Crystal; Symmetry; System; Functional; Remark; Result
MgMnSb₂; P4/nmm, no. 129; -; r2SCAN; -; "DOS near EF (about ±0.2 eV) 0.383 states/eV per atom; maximum spin magnetic moment on a single atom 3.705 Bohr magnetons"
Mo₃Ru₆Ni; P3m1, no. 156; -; PBE; -; DOS near EF (about ±0.2 eV) 1.068 states/eV per atom
Mn₂AlNbS₆; R3, no. 146; -; revPBE; -; "DOS near EF (about ±0.2 eV) 0.312 states/eV per atom; spin polarisation near the Fermi level -86.78 %; maximum spin magnetic moment on a single atom 3.792 Bohr magnetons"
TaNbC2; P-6m2; -; PBE; -; DOS near EF (about ±0.2 eV) 0.444 states/eV per atom
Hf₂Nb₂MoC₅; R3̄m, no. 166; -; LDA; -; DOS near EF (about ±0.2 eV) 0.308 states/eV per atom
CuInSn; I4mm, no. 107; at 3 GPa; PBE; doubtful; "DOS near EF (about ±0.2 eV) 0.465 states/eV per atom; ⟨vF⟩ 10.04 10⁵ m/s"
Hf2Zr3CN4; R-3m; -; TPSS; -; DOS near EF (about ±0.2 eV) 0.321 states/eV per atom
tetragonal tin monoxide; -; -; LDA; -; DOS near EF (about ±0.2 eV) 0.035 states/eV per atom